{"compound": "α-cristobalite SiO2(101) slab with single (Q3) silanols at a coverage of 4.9 nm⁻²", "system": "surface O atom (bonded to H and Si, and to Hf of the adsorbate; level with the adsorbate-free surface's top heavy atom) beside the adsorbed product of the step O-Hf(NEtMe)3* + Me2NNH2 → O-Hf(NEtMe)2(NHNMe2)* + HNEtMe (earlier: Hf(NEtMe)4 binds at O-H and loses NEtMe as HNEtMe), 0.61 nm⁻² coverage", "method": "r2SCAN ΔSCF on r2SCAN+rVV10 geometries", "remark": "its lab check passed, but had no case like this; the product may have lower forms", "oxygen 1s ionisation energy referred to the adsorbate-free surface's vacuum level after calibration against a single measured line [eV]": 538.83, "ΔEB(O 1s) relative to the substrate line [eV]": 0.86, "initial-state term of ΔEB(O 1s) relative to the substrate line [eV]": 0.81, "relaxation contribution to the O 1s chemical shift with respect to the substrate peak [eV]": 0.05}